Relaxed structures from a DFT study of C substituting for Si at the metastable form of the coincidence interface of Si-terminated NiSi2(111) with N-terminated TiN(111)

They can include metastable forms and reference structures, such as a clean host or a free molecule. Learned potentials proposed many of the starting structures, and made any amorphous part.

A slab (CN48Ni36Si71Ti36), relaxed in r2SCAN with the first 45 atoms held:
192
Lattice="9.52 3.2978 0 -7.616 6.5957 0 0 0 37.06" pbc="T T F"
Ti 0.23 1.734 12.432
Ti 2.212 3.739 12.417
Ti -0.53 4.455 12.404
Ti -3.425 4.989 12.533
Ti -6.394 5.539 12.548
Ti -2.58 2.3 12.554
Ti 7.956 2.834 12.62
Ti 5.018 3.283 12.619
Ti 4.136 5.991 12.556
Ti 1.374 6.605 12.563
Ti -1.523 7.114 12.591
Ti -4.482 7.619 12.559
N 1.815 2.122 13.595
N -0.968 2.896 13.588
N 1.079 4.915 13.586
N 6.617 3.94 13.657
N -1.768 5.422 13.721
N 0.097 7.712 13.653
N -2.883 8.163 13.653
N 0.018 0.171 13.757
N -3.869 3.402 13.806
N 3.673 4.339 13.753
N -4.79 5.954 13.805
N 2.978 7.175 13.816
Si -5.063 4.414 14.689
Si 0.92 1.249 14.901
Si -1.271 4.122 14.89
Si 2.285 4.577 14.89
Si 6.45 4.294 15.331
Si 0.495 7.688 15.328
Si -3.096 7.839 15.33
Ni -3.22 3.271 15.869
Ni -4.995 6.576 15.873
Ni 2.54 6.683 15.871
Ni 0.652 3.313 16.087
Ni 8.339 3.252 16.106
Ni 4.474 3.402 16.109
Ni -1.339 6.583 16.13
Si -1.232 2.18 16.622
Si 2.574 2.246 16.631
Si 0.606 5.511 16.635
Si 6.363 2.216 16.683
Si -3.17 5.428 16.709
Si 4.391 5.565 16.71
Si 2.633 8.836 16.715
C -0.944 2.761 5.06
N -0.954 2.75 6.256
N -0.023 0.021 6.549
N 4.775 1.655 6.513
N 1.898 2.225 6.533
N -3.778 3.319 6.548
N 3.837 4.409 6.516
N 0.964 4.931 6.531
N -1.91 5.479 6.544
N -4.763 6.061 6.518
N 2.866 7.158 6.505
N 0.003 7.694 6.526
N 6.697 3.855 6.558
Ti 3.523 2.764 7.344
Ti -5.087 4.42 7.346
Ti 2.571 5.511 7.336
Ti 1.588 0.561 7.353
Ti 0.751 3.344 7.438
Ti 5.413 4.955 7.368
Ti -0.312 6.051 7.357
Ti -3.185 6.624 7.351
Ti 1.589 8.225 7.352
Ti -1.268 8.779 7.372
Ti -2.3 3.934 7.463
Ti 8.235 4.287 7.477
N 0.305 1.663 8.821
N -2.535 2.212 8.846
N 2.23 3.846 8.807
N -0.626 4.398 8.814
N -3.475 4.95 8.841
N 7.936 2.773 8.852
N 5.079 3.297 8.87
N -6.337 5.504 8.868
N 4.129 6.049 8.867
N 1.287 6.624 8.85
N -1.563 7.162 8.867
N -4.424 7.682 8.851
Ti 0.026 0.009 10.046
Ti 1.918 2.175 10.014
Ti -0.957 2.764 9.992
Ti 3.801 4.398 10.016
Ti 0.959 4.984 10.007
Ti -1.88 5.526 10.038
Ti -4.726 6.033 10.038
Ti 2.873 7.167 10.043
Ti 6.638 3.872 10.096
Ti 5.699 6.59 10.064
Ti 0.027 7.738 10.065
Ti -2.844 8.238 10.068
N 0.644 3.307 11.183
N -2.218 3.877 11.244
N 6.354 2.213 11.346
N 3.512 2.706 11.27
N -5.073 4.406 11.298
N 8.21 4.423 11.273
N 5.376 4.941 11.305
N 2.565 5.502 11.251
N -0.263 6.102 11.265
N -3.147 6.601 11.293
N -6.03 7.137 11.256
N 1.595 8.275 11.301
Si -3.193 3.297 18.178
Si -5.03 6.577 18.18
Si 2.565 6.651 18.181
Si 0.656 3.312 18.302
Si 8.322 3.321 18.314
Si 4.426 3.358 18.316
Si -1.274 6.566 18.33
Ni -1.288 2.23 19.032
Ni 2.566 2.158 19.028
Ni 6.362 2.223 19.013
Ni 0.688 5.543 19.029
Ni -3.175 5.467 19.078
Ni 4.434 5.551 19.082
Ni 2.595 8.815 19.088
Si 0.64 1.125 19.804
Si -1.234 4.419 19.794
Si 2.55 4.388 19.779
Si 6.346 4.426 19.798
Si -3.148 7.685 19.799
Si 0.661 7.727 19.801
Si -5.062 4.416 19.855
Si -1.258 2.226 21.366
Si 2.566 2.179 21.358
Si 6.361 2.224 21.356
Si -3.164 5.494 21.383
Si 0.669 5.525 21.355
Si 4.453 5.526 21.385
Si 2.565 8.812 21.393
Ni -1.225 4.432 22.123
Ni 2.553 4.37 22.096
Ni 6.362 4.423 22.134
Ni -3.136 7.69 22.132
Ni 0.636 7.727 22.137
Ni 0.64 1.124 22.151
Ni -5.067 4.418 22.187
Si -3.138 3.331 22.905
Si 0.647 3.314 22.945
Si 4.466 3.298 22.899
Si 8.259 3.322 22.933
Si -5.057 6.629 22.929
Si 2.536 6.583 22.863
Si -1.244 6.612 22.957
Si 0.649 1.134 24.522
Si -5.071 4.431 24.493
Si -1.234 4.431 24.49
Si 2.546 4.365 24.45
Si 6.387 4.432 24.482
Si -3.138 7.71 24.488
Si 0.63 7.72 24.484
Ni 2.511 6.552 25.122
Ni 4.484 3.305 25.191
Ni -3.135 3.353 25.192
Ni -5.045 6.646 25.235
Ni 0.645 3.32 25.274
Ni 8.262 3.329 25.257
Ni -1.247 6.616 25.287
Si 4.46 5.528 25.898
Si 2.559 8.766 25.903
Si -1.259 2.233 26.081
Si 2.563 2.244 26.069
Si 6.382 2.232 26.081
Si -3.174 5.544 26.091
Si 0.637 5.49 26.105
Si 2.497 6.529 27.499
Si -3.175 3.39 27.575
Si 4.535 3.373 27.575
Si -1.256 6.641 27.689
Si -5.083 6.737 27.716
Si 0.633 3.256 27.811
Si 8.37 3.349 27.756
Ni 4.447 5.594 28.087
Ni 2.649 8.617 28.082
Ni -1.383 2.284 28.328
Ni 2.681 2.373 28.311
Ni 6.416 2.26 28.359
Ni 0.636 5.532 28.4
Ni -3.196 5.561 28.381
Ni 0.672 1.021 28.78
Si -1.297 4.441 29.072
Si -3.139 7.786 29.061
Si 2.639 4.529 29.178
Si 6.267 4.507 29.161
Si 0.721 7.751 29.182
Si -5.036 4.381 29.318
Si 2.518 9.117 30.283
Si 4.457 5.512 30.495

A slab (CN48Ni36Si71Ti36), relaxed in r2SCAN with the first 45 atoms held:
192
Lattice="9.52 3.2978 0 -7.616 6.5957 0 0 0 37.06" pbc="T T F"
Ti 0.23 1.734 12.432
Ti 2.212 3.739 12.417
Ti -0.53 4.455 12.404
Ti -3.425 4.989 12.533
Ti -6.394 5.539 12.548
Ti -2.58 2.3 12.554
Ti 7.956 2.834 12.62
Ti 5.018 3.283 12.619
Ti 4.136 5.991 12.556
Ti 1.374 6.605 12.563
Ti -1.523 7.114 12.591
Ti -4.482 7.619 12.559
N 1.815 2.122 13.595
N -0.968 2.896 13.588
N 1.079 4.915 13.586
N 6.617 3.94 13.657
N -1.768 5.422 13.721
N 0.097 7.712 13.653
N -2.883 8.163 13.653
N 0.018 0.171 13.757
N -3.869 3.402 13.806
N 3.673 4.339 13.753
N -4.79 5.954 13.805
N 2.978 7.175 13.816
Si -5.063 4.414 14.689
Si 0.92 1.249 14.901
Si -1.271 4.122 14.89
Si 2.285 4.577 14.89
Si 6.45 4.294 15.331
Si 0.495 7.688 15.328
Si -3.096 7.839 15.33
Ni -3.22 3.271 15.869
Ni -4.995 6.576 15.873
Ni 2.54 6.683 15.871
Ni 0.652 3.313 16.087
Ni 8.339 3.252 16.106
Ni 4.474 3.402 16.109
Ni -1.339 6.583 16.13
Si -1.232 2.18 16.622
Si 2.574 2.246 16.631
Si 0.606 5.511 16.635
Si 6.363 2.216 16.683
Si -3.17 5.428 16.709
Si 4.391 5.565 16.71
Si 2.633 8.836 16.715
N 0.004 0.007 6.516
N 4.776 1.659 6.526
N 1.918 2.204 6.501
N -0.951 2.757 6.5
N -3.806 3.308 6.519
N 6.666 3.854 6.528
N 3.822 4.407 6.516
N 0.964 4.966 6.5
N -1.897 5.514 6.512
N -4.75 6.053 6.518
N 2.866 7.162 6.52
N 0.007 7.716 6.526
Ti 1.592 0.561 7.322
Ti -1.262 1.108 7.331
Ti 3.501 2.761 7.33
Ti 0.643 3.31 7.298
Ti -2.212 3.862 7.318
Ti -5.069 4.409 7.335
Ti 5.408 4.957 7.342
Ti 2.549 5.506 7.322
Ti -0.311 6.06 7.326
Ti -3.167 6.612 7.337
Ti 1.592 8.253 7.342
Ti 6.355 2.21 7.362
N 0.315 1.655 8.839
N 2.24 3.852 8.838
N -0.625 4.42 8.835
N -2.549 2.211 8.867
N 7.933 2.769 8.886
N 5.084 3.298 8.885
N -3.481 4.961 8.879
N -6.343 5.509 8.883
N 4.133 6.053 8.883
N 1.288 6.622 8.866
N -1.567 7.162 8.881
N -4.426 7.69 8.865
Ti 0.003 0.01 10.014
Ti 1.913 2.192 9.979
Ti -0.96 2.765 9.973
Ti -3.813 3.312 10.035
Ti 3.82 4.407 10.013
Ti 0.976 4.97 9.973
Ti -1.896 5.514 9.998
Ti -4.752 6.046 10.036
Ti 2.873 7.166 10.043
Ti 6.653 3.863 10.066
Ti 0.024 7.722 10.061
Ti -2.845 8.24 10.06
N 1.581 0.55 11.249
N 0.642 3.308 11.178
N -2.216 3.877 11.239
N 2.562 5.499 11.249
N 6.355 2.213 11.346
N 3.509 2.708 11.267
N -5.07 4.408 11.297
N 8.212 4.427 11.269
N 5.385 4.946 11.3
N -0.27 6.093 11.259
N -3.146 6.6 11.29
N 1.591 8.277 11.3
Si -3.191 3.296 18.178
Si -5.029 6.575 18.18
Si 2.568 6.652 18.178
Si 0.659 3.31 18.301
Si 8.323 3.322 18.314
Si 4.425 3.361 18.316
Si -1.273 6.564 18.329
Ni -1.286 2.23 19.039
Ni 2.571 2.156 19.032
Ni 6.358 2.223 19.008
Ni 0.693 5.545 19.023
Ni -3.173 5.463 19.077
Ni 4.435 5.554 19.089
Ni 2.595 8.812 19.09
Si 0.644 1.122 19.806
Si -1.228 4.422 19.794
Si 2.551 4.387 19.781
Si 6.346 4.423 19.801
Si -3.146 7.679 19.807
Si 0.657 7.728 19.799
Si -5.061 4.419 19.864
Si 6.353 2.224 21.35
Si 0.676 5.532 21.344
Si -1.257 2.223 21.37
Si 2.575 2.17 21.361
Si -3.159 5.488 21.381
Si 4.453 5.53 21.394
Si 2.562 8.809 21.395
Ni -1.208 4.441 22.122
Ni 2.554 4.364 22.101
Ni 6.358 4.419 22.141
Ni -3.129 7.675 22.145
Ni 0.619 7.734 22.136
Ni 0.647 1.115 22.154
Ni -5.066 4.427 22.205
Si 2.523 6.589 22.844
Si -3.122 3.336 22.891
Si 0.649 3.304 22.936
Si 4.465 3.283 22.9
Si 8.26 3.324 22.938
Si -5.05 6.633 22.962
Si -1.241 6.61 22.991
Si 2.539 4.358 24.441
Si 0.656 1.107 24.514
Si -5.068 4.447 24.506
Si -1.227 4.441 24.479
Si 6.381 4.415 24.478
Si -3.123 7.689 24.508
Si 0.61 7.73 24.485
Ni 2.474 6.563 25.092
Ni 4.473 3.279 25.197
Ni -3.105 3.36 25.167
Ni 0.638 3.289 25.268
Ni 8.265 3.327 25.269
Ni -5.035 6.654 25.296
Ni -1.237 6.61 25.366
Si 4.453 5.535 25.767
Si 2.557 8.766 25.919
Si -1.299 2.198 26.098
Si 2.587 2.24 26.139
Si 6.389 2.241 26.131
Si 0.638 5.475 26.127
Si -3.167 5.537 26.158
Si -3.142 3.395 27.536
Si 2.44 6.528 27.463
Si 0.587 3.204 27.558
Si 4.524 3.378 27.567
Si 8.401 3.323 27.786
Si -1.242 6.616 27.796
Si -5.076 6.78 27.8
Ni 4.437 5.657 27.891
Ni 2.678 8.61 28.101
Ni -1.415 2.256 28.387
Ni 6.394 2.283 28.421
Ni 2.673 2.461 28.452
Ni 0.69 5.424 28.494
Ni -3.215 5.512 28.487
Ni 0.685 1.052 28.929
Si -3.135 7.776 29.145
Si -1.318 4.414 29.177
Si 6.058 4.65 29.235
Si 0.752 7.737 29.211
Si 2.876 4.674 29.29
Si 4.489 7.492 29.507
C 4.468 5.589 29.897
Si 0.746 3.151 29.995
Si 2.594 8.987 30.345

A slab (CN48Ni36Si71Ti36), relaxed in r2SCAN with the first 45 atoms held:
192
Lattice="9.52 3.2978 0 -7.616 6.5957 0 0 0 37.06" pbc="T T F"
Ti 0.23 1.734 12.432
Ti 2.212 3.739 12.417
Ti -0.53 4.455 12.404
Ti -3.425 4.989 12.533
Ti -6.394 5.539 12.548
Ti -2.58 2.3 12.554
Ti 7.956 2.834 12.62
Ti 5.018 3.283 12.619
Ti 4.136 5.991 12.556
Ti 1.374 6.605 12.563
Ti -1.523 7.114 12.591
Ti -4.482 7.619 12.559
N 1.815 2.122 13.595
N -0.968 2.896 13.588
N 1.079 4.915 13.586
N 6.617 3.94 13.657
N -1.768 5.422 13.721
N 0.097 7.712 13.653
N -2.883 8.163 13.653
N 0.018 0.171 13.757
N -3.869 3.402 13.806
N 3.673 4.339 13.753
N -4.79 5.954 13.805
N 2.978 7.175 13.816
Si -5.063 4.414 14.689
Si 0.92 1.249 14.901
Si -1.271 4.122 14.89
Si 2.285 4.577 14.89
Si 6.45 4.294 15.331
Si 0.495 7.688 15.328
Si -3.096 7.839 15.33
Ni -3.22 3.271 15.869
Ni -4.995 6.576 15.873
Ni 2.54 6.683 15.871
Ni 0.652 3.313 16.087
Ni 8.339 3.252 16.106
Ni 4.474 3.402 16.109
Ni -1.339 6.583 16.13
Si -1.232 2.18 16.622
Si 2.574 2.246 16.631
Si 0.606 5.511 16.635
Si 6.363 2.216 16.683
Si -3.17 5.428 16.709
Si 4.391 5.565 16.71
Si 2.633 8.836 16.715
N 0.004 0.007 6.516
N 4.776 1.659 6.526
N 1.918 2.204 6.501
N -0.951 2.756 6.5
N -3.806 3.308 6.519
N 6.666 3.853 6.528
N 3.822 4.407 6.516
N 0.963 4.966 6.5
N -1.897 5.513 6.512
N -4.75 6.053 6.518
N 2.866 7.161 6.52
N 0.007 7.715 6.527
Ti 1.592 0.561 7.322
Ti -1.262 1.108 7.331
Ti 3.501 2.76 7.33
Ti 0.643 3.309 7.298
Ti -2.212 3.861 7.318
Ti -5.069 4.409 7.335
Ti 5.408 4.957 7.342
Ti 2.549 5.505 7.322
Ti -0.311 6.059 7.326
Ti -3.167 6.612 7.337
Ti 1.592 8.252 7.342
Ti 6.355 2.21 7.362
N 0.315 1.654 8.839
N 2.24 3.851 8.838
N -0.625 4.419 8.835
N -2.549 2.211 8.867
N 7.933 2.768 8.886
N 5.084 3.298 8.885
N -3.481 4.96 8.879
N -6.343 5.509 8.884
N 4.133 6.053 8.883
N 1.288 6.622 8.866
N -1.567 7.162 8.881
N -4.426 7.69 8.865
Ti 0.003 0.01 10.014
Ti 1.913 2.192 9.979
Ti -0.959 2.764 9.973
Ti -3.813 3.312 10.035
Ti 3.819 4.407 10.013
Ti 0.976 4.97 9.973
Ti -1.896 5.513 9.998
Ti -4.752 6.046 10.036
Ti 2.873 7.166 10.043
Ti 6.653 3.863 10.067
Ti 0.024 7.722 10.062
Ti -2.845 8.24 10.06
N 1.58 0.55 11.249
N 0.642 3.308 11.178
N -2.216 3.877 11.239
N 2.562 5.499 11.249
N 6.355 2.213 11.346
N 3.509 2.708 11.268
N -5.07 4.408 11.297
N 8.212 4.426 11.269
N 5.385 4.945 11.3
N -0.27 6.092 11.259
N -3.146 6.6 11.29
N 1.592 8.277 11.301
Si -3.193 3.295 18.175
Si -5.031 6.578 18.179
Si 2.564 6.649 18.178
Si 0.658 3.313 18.3
Si 8.323 3.315 18.313
Si 4.428 3.36 18.317
Si -1.278 6.562 18.329
Ni -1.286 2.226 19.025
Ni 2.568 2.165 19.032
Ni 6.361 2.217 19.017
Ni 0.685 5.545 19.028
Ni -3.181 5.461 19.076
Ni 4.433 5.553 19.086
Ni 2.597 8.809 19.088
Si 0.645 1.121 19.797
Si -1.237 4.415 19.785
Si 2.548 4.397 19.786
Si 6.347 4.424 19.794
Si -3.152 7.679 19.802
Si 0.664 7.724 19.806
Si -5.063 4.415 19.873
Si -1.256 2.218 21.353
Si 2.567 2.188 21.36
Si 6.358 2.217 21.358
Si -3.169 5.489 21.38
Si 0.665 5.533 21.352
Si 4.452 5.532 21.391
Si 2.571 8.801 21.391
Ni 0.65 1.112 22.14
Ni -1.23 4.427 22.108
Ni 2.545 4.392 22.112
Ni 6.365 4.42 22.126
Ni -3.146 7.682 22.137
Ni -5.064 4.418 22.219
Ni 0.64 7.726 22.151
Si -3.132 3.323 22.915
Si 0.643 3.307 22.911
Si 4.462 3.298 22.878
Si 8.267 3.321 22.919
Si -1.244 6.607 22.944
Si 2.539 6.597 22.909
Si -5.057 6.622 22.964
Si 0.667 1.102 24.494
Si -5.058 4.428 24.528
Si -1.235 4.434 24.458
Si 2.545 4.389 24.455
Si 6.383 4.417 24.46
Si -3.135 7.694 24.486
Si 0.65 7.716 24.494
Ni -3.118 3.339 25.215
Ni 0.635 3.296 25.222
Ni 4.481 3.301 25.16
Ni 8.284 3.322 25.246
Ni 2.53 6.582 25.203
Ni -5.041 6.633 25.306
Ni -1.235 6.604 25.273
Si 4.461 5.512 25.901
Si 2.582 8.762 26.024
Si -1.284 2.196 26.073
Si 2.596 2.247 26.067
Si 6.384 2.211 26.055
Si -3.129 5.544 26.103
Si 0.654 5.501 26.085
Si 0.583 3.163 27.505
Si 4.542 3.35 27.528
Si 8.411 3.303 27.589
Si -3.166 3.386 27.564
Si 2.476 6.592 27.644
Si -1.171 6.61 27.722
Si -5.058 6.739 27.791
Ni 4.483 5.538 28.076
Ni 6.398 2.245 28.296
Ni 2.714 2.411 28.329
Ni 0.672 5.295 28.341
Ni 2.629 8.74 28.282
Ni -1.438 2.201 28.383
Ni -3.159 5.545 28.365
Ni 0.739 1.234 28.807
Si -1.317 4.423 29.129
Si 4.473 7.665 29.094
Si -3.08 7.755 29.075
Si 2.72 4.583 29.224
C 7.465 3.636 29.283
Si 6.063 4.75 29.398
Si 0.783 3.252 29.957
Si 1.441 9.68 30.043
Si 4.324 5.778 30.616

A slab (CN48Ni36Si71Ti36), relaxed in r2SCAN with the first 45 atoms held:
192
Lattice="9.52 3.2978 0 -7.616 6.5957 0 0 0 37.06" pbc="T T F"
Ti 0.23 1.734 12.432
Ti 2.212 3.739 12.417
Ti -0.53 4.455 12.404
Ti -3.425 4.989 12.533
Ti -6.394 5.539 12.548
Ti -2.58 2.3 12.554
Ti 7.956 2.834 12.62
Ti 5.018 3.283 12.619
Ti 4.136 5.991 12.556
Ti 1.374 6.605 12.563
Ti -1.523 7.114 12.591
Ti -4.482 7.619 12.559
N 1.815 2.122 13.595
N -0.968 2.896 13.588
N 1.079 4.915 13.586
N 6.617 3.94 13.657
N -1.768 5.422 13.721
N 0.097 7.712 13.653
N -2.883 8.163 13.653
N 0.018 0.171 13.757
N -3.869 3.402 13.806
N 3.673 4.339 13.753
N -4.79 5.954 13.805
N 2.978 7.175 13.816
Si -5.063 4.414 14.689
Si 0.92 1.249 14.901
Si -1.271 4.122 14.89
Si 2.285 4.577 14.89
Si 6.45 4.294 15.331
Si 0.495 7.688 15.328
Si -3.096 7.839 15.33
Ni -3.22 3.271 15.869
Ni -4.995 6.576 15.873
Ni 2.54 6.683 15.871
Ni 0.652 3.313 16.087
Ni 8.339 3.252 16.106
Ni 4.474 3.402 16.109
Ni -1.339 6.583 16.13
Si -1.232 2.18 16.622
Si 2.574 2.246 16.631
Si 0.606 5.511 16.635
Si 6.363 2.216 16.683
Si -3.17 5.428 16.709
Si 4.391 5.565 16.71
Si 2.633 8.836 16.715
N 0.004 0.007 6.516
N 4.776 1.659 6.526
N 1.918 2.204 6.501
N -0.951 2.757 6.5
N -3.806 3.308 6.519
N 6.666 3.854 6.528
N 3.822 4.407 6.516
N 0.964 4.966 6.5
N -1.897 5.514 6.512
N -4.75 6.053 6.518
N 2.866 7.162 6.52
N 0.007 7.716 6.527
Ti 1.592 0.562 7.322
Ti -1.262 1.108 7.331
Ti 3.501 2.761 7.33
Ti 0.643 3.31 7.298
Ti -2.212 3.861 7.318
Ti -5.069 4.409 7.335
Ti 5.408 4.957 7.342
Ti 2.549 5.506 7.323
Ti -0.31 6.06 7.326
Ti -3.167 6.612 7.337
Ti 1.593 8.253 7.343
Ti 6.355 2.21 7.362
N 0.315 1.655 8.839
N 2.24 3.852 8.839
N -0.625 4.42 8.835
N -2.549 2.211 8.867
N 7.933 2.769 8.886
N 5.084 3.298 8.886
N -3.481 4.961 8.879
N -6.343 5.509 8.884
N 4.133 6.053 8.883
N 1.289 6.622 8.866
N -1.567 7.162 8.881
N -4.426 7.69 8.865
Ti 0.004 0.01 10.014
Ti 1.914 2.192 9.978
Ti -0.959 2.765 9.974
Ti -3.813 3.312 10.035
Ti 3.82 4.407 10.013
Ti 0.976 4.97 9.973
Ti -1.896 5.514 9.998
Ti -4.752 6.046 10.036
Ti 2.873 7.166 10.043
Ti 6.653 3.863 10.066
Ti 0.024 7.722 10.062
Ti -2.845 8.24 10.059
N 1.581 0.55 11.249
N 0.642 3.308 11.178
N -2.216 3.877 11.239
N 2.562 5.499 11.249
N 6.355 2.213 11.346
N 3.509 2.708 11.268
N -5.07 4.408 11.297
N 8.212 4.426 11.269
N 5.385 4.946 11.3
N -0.27 6.092 11.259
N -3.146 6.6 11.29
N 1.592 8.277 11.301
Si -3.195 3.298 18.179
Si -5.033 6.579 18.178
Si 2.564 6.652 18.18
Si 0.654 3.315 18.301
Si 8.319 3.319 18.314
Si 4.421 3.362 18.317
Si -1.278 6.565 18.33
Ni -1.288 2.228 19.027
Ni 2.56 2.161 19.032
Ni 6.354 2.221 19.012
Ni 0.687 5.546 19.029
Ni -3.183 5.468 19.075
Ni 4.431 5.557 19.089
Ni 2.595 8.814 19.086
Si 0.637 1.122 19.809
Si -1.239 4.418 19.782
Si 2.548 4.392 19.782
Si 6.345 4.426 19.794
Si -3.155 7.685 19.802
Si 0.659 7.73 19.798
Si -5.066 4.421 19.867
Si -1.26 2.224 21.359
Si 2.557 2.179 21.362
Si 6.358 2.225 21.355
Si -3.171 5.497 21.379
Si 0.667 5.526 21.353
Si 4.451 5.533 21.392
Si 2.563 8.809 21.393
Ni -1.232 4.435 22.101
Ni 2.552 4.373 22.103
Ni 6.364 4.425 22.125
Ni -3.144 7.693 22.137
Ni 0.635 7.727 22.131
Ni 0.631 1.113 22.161
Ni -5.067 4.429 22.21
Si -3.134 3.331 22.903
Si 0.636 3.316 22.923
Si 4.47 3.302 22.895
Si 8.246 3.314 22.948
Si -5.059 6.636 22.949
Si -1.248 6.613 22.944
Si 2.532 6.59 22.87
Si 0.627 1.121 24.522
Si -5.069 4.443 24.516
Si -1.247 4.43 24.461
Si 2.542 4.372 24.451
Si 6.381 4.427 24.474
Si -3.133 7.713 24.491
Si 0.625 7.717 24.481
Ni 2.513 6.564 25.136
Ni -3.131 3.347 25.189
Ni 0.618 3.32 25.238
Ni 4.49 3.31 25.188
Ni 8.233 3.31 25.286
Ni -1.247 6.607 25.271
Ni -5.046 6.668 25.275
Si 4.464 5.529 25.907
Si 2.548 8.776 25.929
Si 2.55 2.28 26.02
Si -1.269 2.211 26.075
Si 6.359 2.203 26.137
Si -3.159 5.527 26.081
Si 0.638 5.486 26.094
Si 2.507 6.54 27.501
Si -3.117 3.323 27.575
Si 4.518 3.385 27.572
Si 0.595 3.261 27.709
Si -5.076 6.607 27.707
Si -1.241 6.592 27.673
Si 8.323 3.289 27.802
Ni 4.471 5.598 28.097
Ni 2.58 8.643 28.113
Ni -1.311 2.188 28.331
Ni 2.615 2.464 28.256
Ni 6.312 2.198 28.44
Ni -3.159 5.486 28.355
Ni 0.648 5.507 28.388
Ni 0.86 0.976 29.078
Si -1.27 4.371 29.104
Si 6.284 4.455 29.17
Si 2.651 4.586 29.169
Si 0.701 7.71 29.216
Si -3.195 7.64 29.268
Si 4.467 7.647 29.338
C 2.61 1.152 29.566
Si 2.575 8.887 30.424
Si 4.502 5.468 30.509
